Simulation summary

Crystal & Symmetry & Theory & Surface formation energy [J/m2] \\
\hline
(001) orthorhombic Cu$_2$O$_5$Y$_2$ surface & Pnma, #62 & r2SCAN & 0.97 \\
(100) tetragonal Hf$_2$Si$_2$Zr surface & P4/mbm, #127 & r2SCAN & 2.27 \\